Computed values

With PET-OMat-S (machine-learned potential), we obtain for TaNbAs2Sb2 [Cm] a mean atomic volume of 20.8 Å^3/atom.